First-principles data

formula	symmetry	case	functional	remark	result
a-In-Zn-O (cation ratio In:Zn = 2:1)	-	O atom (bonded to 4 In and 1 Zn; to 3 In and 1 Zn without the defect; 2.88 Å from the defect) at an O vacancy holding one H (charge +1; as H on metal; the missing O was bonded to 3 In and 1 Zn; nearest metals Zn at 2.2 Å, In at 2.2 Å, In at 2.3 Å, In at 2.3 Å and Zn at 3.4 Å)	r²SCAN	such values missed their lab check; a learned potential made the glass	quadrupole coupling C_Q of ¹⁷O -2.03 MHz; field-gradient asymmetry η 0.43
fully strained Si$_{0.5}$Ge$_{0.5}$(001)-(2×1) on the Si lattice, Cl-covered, in-plane strain −2.0%	-	reaction GeH4(g) + Cl* → H* + GeH3Cl(g) (exchange with a surface group; the two bonds swap partners) at a surface Si atom, in-plane supercell area 2.36 nm²	HSE06-D3(BJ)//r2SCAN+rVV10	not checked against measurements; one random arrangement of the alloy	activation barrier (from the adsorbed state) 1.48 eV; transition-state energy (relative to the separated reactants) 1.31 eV; reverse barrier (from the adsorbed products) 1.19 eV; overall barrier (largest rise from any state to a later one, desorption included) 1.48 eV
amorphous mixed oxide of indium, gallium and zinc in the atomic proportions 4:2:3	-	O atom (bonded to 2 In and 1 Zn; 3.25 Å from the defect) at interstitial H (charge -1; as H on metal; nearest metals Ga at 1.6 Å, Zn at 2.0 Å, In at 2.7 Å, Zn at 3.0 Å and Zn at 3.3 Å)	HSE06 on r2SCAN geometries	such values missed their lab check; a learned potential made the glass; usually not the lowest form at this charge	quadrupole coupling C_Q of ¹⁷O -5.95 MHz
free pair of neutral germanium and iridium atoms	-	lab energies for Ir on stationary Ge, classical scattering off the repulsive wall of the lowest electronic state found	scalar-relativistic r2SCAN	not checked against measurements	nuclear stopping cross section (at 365 eV) 665 eV Å²; nuclear stopping cross section (at 1094 eV) 1310 eV Å²; nuclear stopping cross section (at 3647 eV) 2480 eV Å²; nuclear stopping cross section (at 10940 eV) 4180 eV Å²
reactant complex of the gas-phase protolysis Cu(Me-amd) + HCl → CuCl + HMe-amd	-	singlet; HMe-amd: N,N'-dimethylacetamidine, Me-amd: N,N'-dimethylacetamidinate	ωB97M-V//ωB97X-D3(BJ)	not checked against measurements	enthalpy at 298 K relative to the separated reactants -54.6 kJ/mol
one Pt atom on free-standing pristine monolayer GaS	-	where it lands, in a periodic sheet of 64 atoms	r2SCAN+rVV10	-	highest filled level relative to the vacuum (on the atom's side) -6.32 eV; lowest empty level relative to the vacuum (on the atom's side) -4.33 eV
gas-phase dissociation GaMe(NH3) → Ga(NH3) + CH3	-	-	PBE0-D3(BJ)//ωB97X-D3(BJ)	not checked against measurements	bond dissociation energy at 0 K 2.53 eV
H at an interstitial site in low-density amorphous InGaZnO$_{4}$, ρ = 5.24 g cm⁻³	-	sample #5 (168 atoms), Fermi level at the CBM, relative to ½H$_{2}$	HISS	a learned potential made the glass; the activation energy is too high, to judge by measurements	lowest formation energy plus long-range migration barrier (charge +1) 0.84 eV
(2×2)-O/Ru(0001) (0.25 ML, hcp hollow)	-	Al atom (bonded to 3 C, and to O of the surface) of intact adsorbed AlEt3, at a coverage of 0.99/nm²	r2SCAN+rVV10	-	bond length Al-C 2.00 Å; bond length Al-O (to the surface) 1.87 Å; height above the adsorbate-free surface's top heavy atom 1.9 Å
hexagonal MgNi$_{6}$Ge$_{6}$	P6/mmm	cell and coordinates from the r²SCAN meta-GGA	r2SCAN + Boltzmann transport with a constant mean free path	not checked against measurements	transverse orbital magnetoresistance Δρ/ρ (averaged over three axes, with field times mean free path at 100 T nm) 3.0 %; transverse orbital magnetoresistance Δρ/ρ (averaged over three axes, with field times mean free path at 1000 T nm) 72 %; longitudinal orbital magnetoresistance Δρ/ρ (averaged over three axes, with field times mean free path at 100 T nm) 1.6 %; longitudinal orbital magnetoresistance Δρ/ρ (averaged over three axes, with field times mean free path at 1000 T nm) 27 %
α-cristobalite SiO$_{2}$(101) with 4.9 single Si-OH groups per nm²	-	reaction O-H* + Sb(OEt)3 → O-Sb(OEt)2* + EtOH (first ligand exchange), in-plane supercell area 1.63 nm²	r2SCAN+rVV10	-	zero-point correction to the activation barrier (from the adsorbed state) -0.07 eV; zero-point correction to the transition-state energy (relative to the separated reactants) -0.05 eV; zero-point correction to the adsorption energy before reaction 0.02 eV; zero-point correction to the reaction energy (from the separated reactants to the separated products) 0.01 eV
N2H4 adsorbed on Mo(110) precovered with 1.7 (Cp) per nm²	-	1.75 nm² cell	r2SCAN+rVV10//rev-vdW-DF2	the same calculation in rev-vdW-DF2 missed its lab check on clean surfaces; the clean surface's cell may differ in width	change in adsorption energy from the clean surface (positive if weaker) 0.34 eV
gas-phase dissociative ionization e⁻ + SiMe(SiH3) → SiMe⁺ + SiH3 + 2 e⁻	-	-	r2SCAN-D4//ωB97X-D3(BJ)	not checked against measurements	thermochemical threshold energy at 0 K 9.57 eV
NiSi	Pnma	(011) surface, outer planes as cut: Ni2/Ni2/Si2/Si2 at depths of 0.0/0.4/1.1/2.1 Å, axes: 5.2 × 3.4 × 5.6 Å	RPBE//rev-vdW-DF2	not checked against measurements	surface energy (at mid-range chemical potentials) 2.33 J/m²
vacuum-separated Hf$_{0.5}$Zr$_{0.5}$O$_{2}$ (010) slab containing 6 cation layers and constructed from the monoclinic structure (space group P21/c)	-	27 Å² in-plane cell with alternate Hf and Zr layers, 1 O removed and 1 NH substituted at each of the two surfaces	r2SCAN on r2SCAN+rVV10 geometries	not checked against measurements	surface energy (mean of both faces, relative to the crystal and free NH3 and H2O at 0 K) 2.17 J/m²; energy relative to the bulk monoclinic (P21/c) phase and free NH3 and H2O at 0 K 598.2 meV per cation; energy change from the bare film (per O replaced by NH, taking up NH3 and giving off H2O, negative if favorable) 1.161 eV
orthorhombic YNiAl$_{2}$	Cmcm	structure optimized with r2SCAN, axes chosen so that b > c > a	r²SCAN	-	ballistic conductance per area (across the (001) plane) 0.301 ×10¹⁵ S/m²; ballistic conductance per area (across the (100) plane) 0.523 ×10¹⁵ S/m²; ballistic conductance per area (across the (010) plane) 0.346 ×10¹⁵ S/m²; ballistic conductance per area (across the (110) plane) 0.517 ×10¹⁵ S/m²; ballistic conductance per area (across the (101) plane) 0.485 ×10¹⁵ S/m²; ballistic conductance per area (across the (011) plane) 0.359 ×10¹⁵ S/m²
a-Si$_{3}$N$_{4}$ with 4.3 NH$_{2}$/nm² and 4.3 NH/nm²	-	tetrakis(tert-butoxo)hafnium adsorbed on a full inhibitor layer of acetic acid (bound by AcOH + NH2* → C2H3O2* + NH3; 4.3 per nm²), in-plane cell area 1.16 nm²	transition-state theory on HSE06-D3(BJ)//r2SCAN+rVV10	not checked against measurements; crowded by its periodic images; one patch of a glass that a learned potential made; the slab has a lower form; with estimated vibrations	Arrhenius activation energy of molecular desorption (250 °C) 0.84 eV; log10 of the rate constant of molecular desorption in s⁻¹ (150 °C) 10.8; log10 of the rate constant of molecular desorption in s⁻¹ (250 °C) 12.7
4H-SiC	P63mc	interstitial B, 4H polytype, charge +3, no free-carrier scattering, 1e20 defects/cm³, averaged over directions	HSE06 (partly with r2SCAN force constants) + T-matrix and Boltzmann transport	the same calculation in r2SCAN missed its lab check on dopants that give free carriers; the defect's scattering is probably a little low; from a small supercell, whose images affect the defect strongly	lattice thermal conductivity at 200 K 687 W/(m K); lattice thermal conductivity at 400 K 223 W/(m K); lattice thermal conductivity at 600 K 137 W/(m K)
single Al adatom at a B-type step on Al(111) with In in every other edge site	-	-	transition-state theory on RPBE with r2SCAN+rVV10's prefactor	the same calculation in r2SCAN+rVV10 missed its lab check on barriers; the adatom is metastable, as it's lower once it enters or rearranges the surface; the added element's arrangement is assumed	rate per path of hopping along the step's foot (25 °C) 4e+08 s⁻¹; rate per path of hopping along the step's foot (100 °C) 2.5e+09 s⁻¹; rate per path of hopping along the step's foot (250 °C) 2.1e+10 s⁻¹; rate per path of hopping along the step's foot (400 °C) 6.6e+10 s⁻¹
otherwise H-covered Ge(001)-2×1, with its top layer of Si	-	band of the Si-H stretch of SiH bonded to Cl and two Ge (one mode per cell) at the reacting site before the step Cl* + H* → HCl(g) (with both atoms from the first of two neighbouring top atoms that aren't dimerised (SiH-Cl and SiH-H); each site atom also has an outer H), 2.6 nm² per periodic cell	rev-vdW-DF2	-	mean length of the stretching bonds 1.506 Å
gas-phase dissociative electron attachment e⁻ + MgEtCl → MgEt⁻ + Cl	-	-	B2GP-PLYP-D3(BJ)//ωB97X-D3(BJ)	not checked against measurements	thermochemical threshold energy at 0 K 4.03 eV
bond scission of adsorbed SiH$_{2}$Cl$_{2}$ that gives SiH$_{2}$Cl* and Cl* on nickel (111)	-	-	r2SCAN+rVV10//rev-vdW-DF2	the same calculation in rev-vdW-DF2 missed its lab check; it probably has a faster way to split; only an estimate, as no saddle converged; a reactant or product has no intact minimum	energy of the transition state relative to the gas-phase reactant -0.45 eV
orthorhombic LaNiSn	Pnma	crystal structure from r²SCAN, cell edges b, c, a in order of increasing length	HSE06	-	product ρλ of resistivity and mean free path (constant mean free path, along a) 19.3 ×10⁻¹⁶ Ω m²; product ρλ of resistivity and mean free path (constant mean free path, along b) 20.3 ×10⁻¹⁶ Ω m²; product ρλ of resistivity and mean free path (constant mean free path, along c) 33.7 ×10⁻¹⁶ Ω m²; product ρλ of resistivity and mean free path (constant mean free path, from the conductivity's mean over directions) 22.9 ×10⁻¹⁶ Ω m²
amorphous In-Ga-Zn oxide (In:Ga:Zn = 2:2:1)	-	O atom (bonded to 3 In and 1 Zn at 1.91 to 2.25 Å), defect-free, quenched sample 1	LAK on r2SCAN geometries	such values missed their lab check; a learned potential made the glass	quadrupole coupling C_Q of ¹⁷O -2.63 MHz
transformation of Si(OH)(CH$_{3}$)$_{2}$(OSiH$_{3}$) plus H$_{2}$O into Si(OH)$_{2}$(CH$_{3}$)$_{2}$ plus SiH$_{3}$(OH) under aqueous conditions	-	undissociated solutes at 1 mol L⁻¹ in pure water, no explicit solvent molecules	r2SCAN-D4/SMD//B3LYP-D4	checked against only a few measurements	Gibbs energy of reaction at 25 °C 6.5 kJ/mol
antipolar Pbca phase of Hf$_{0.5}$Zr$_{0.5}$O$_{2}$ with 6.25% of the cations replaced by Gd, another 3.12% by Ti and 1.56% of the O atoms removed for charge compensation	-	no applied stress, one SQS realization with cell contents Zr$_{15}$Hf$_{14}$Gd$_{2}$TiO$_{63}$	r2SCAN+rVV10	not checked against measurements	energy relative to the polar Pca21 phase -11.0 meV per formula unit
beryllium- and hafnium-codoped wurtzite GaN, with 25% and 25% of cation sites occupied, respectively	-	cell and ions relaxed to zero stress, one Ga$_{24}$Be$_{12}$Hf$_{12}$N$_{48}$ SQS cell, single ferroelectric domain	r2SCAN+rVV10	this method missed its lab check	piezoelectric constant d33 10.5 pm/V; piezoelectric constant d31 -3.9 pm/V; piezoelectric constant d15 -1.0 pm/V; piezoelectric constant d33,f of a clamped film (along c) 6.89 pm/V
tetragonal (P4mm) KNbO$_{3}$(001) sandwiched between NiO$_{2}$-terminated LaNiO$_{3}$(001) electrodes under short-circuit conditions	-	17 cation planes thick, ending in KO, cubic perovskite LaNiO3 strained to fit the film, abrupt single-domain model, at the interface that the polarization points toward	r2SCAN+rVV10	not checked against measurements	areal density of contacts from the film's O to the electrode's Ni 6.3 per nm²; shortest length of contacts from the film's O to the electrode's Ni 1.85 Å; mean length of contacts from the film's O to the electrode's Ni 1.85 Å; areal density of contacts from the film's K to the electrode's O 25.4 per nm²; shortest length of contacts from the film's K to the electrode's O 2.81 Å; mean length of contacts from the film's K to the electrode's O 2.81 Å
the gas-phase dissociation GeF4(OH2) → GeF3(OH2) + F	-	-	PBE0-D3(BJ)//ωB97X-D3(BJ)	not checked against measurements	bond dissociation energy at 0 K 5.00 eV
the first intermediate in the aqueous cleavage of the Si-N bond of Si(NHSiH3)2F-NHSiH3 (a cluster model of silicon nitride) by NH3	-	3 further explicit waters, etchant at 1 mol/L, associative path; at this point: adduct	B3LYP-D4/C-PCM	-	Si-N distance (bond to the leaving group) 1.746 Å; Si-O distance (new bond) 1.792 Å; angle between the new bond and the bond to the leaving group 94 degrees
TiSi$_{2}$O$_{6}$ in the amorphous state	-	reaction Ti-O + H2O → Ti-OH + H-O of one molecule with one Ti-O bond, at a 1.79 Å scissile bond chosen as representative, where the attacked titanium has 4 O ligands and the leaving oxygen binds 1 Si and 1 Ti at 165° to the bond	rev-vdW-DF2 on r2SCAN+rVV10 geometries	barely checked against measurements; a learned potential made the glass; other bonds change too; probably about 0.2 eV too low, to judge by coupled cluster on molecules; the search is unsure in glasses with a metal; the attacked bond doesn't fully break	activation barrier (from the molecule's lowest state beside the bond) 1.25 eV
formation of Ru(SiH$_{2}$Cl)Cl(CO)$_{4}$ from Ru(CO)$_{4}$ and SiH$_{2}$Cl$_{2}$ by gas-phase oxidative addition	-	-	ωB97M-V//ωB97X-D3(BJ)	-	Eckart tunneling factor at the highest transition state (100 °C) 1; Eckart tunneling factor at the highest transition state (200 °C) 1; Eckart tunneling factor at the highest transition state (300 °C) 1; Eckart tunneling factor at the highest transition state (400 °C) 1